{"compound": "Ta5Ge3", "space_group": "I4/mcm", "method": "r2SCAN meta-GGA", "rms displacement at 298 K (Ta, c) [Å]": 0.060, "rms displacement at 298 K (Ta, perpendicular to c) [Å]": 0.057, "rms displacement at 298 K (Ge, c) [Å]": 0.065, "rms displacement at 298 K (Ge, perpendicular to c) [Å]": 0.056}